Task: estimate the hybrid DFT (HSE06) result for a defect pair of Zn on a lattice site and an interstitial Cr atom in diamond cubic silicon (charge -1, spin 5/2, about C3v symmetry, nucleus: Cr with 1 Zn at 2.48 Å and 9 Si at 2.51 to 2.78 Å, part of the defect and with the most spin) (remark: transition-metal guests' couplings missed their lab check; the orbital term is left out, and may be large).
Answer: smallest-magnitude principal HFCC Aii(⁵³Cr) 16.0 MHz, ⁵³Cr A-tensor principal component of second-largest magnitude 16.2 MHz, ⁵³Cr A-tensor principal component of largest magnitude 16.2 MHz and core-polarization correction to the Fermi-contact hyperfine coupling of chromium-53 42.2 MHz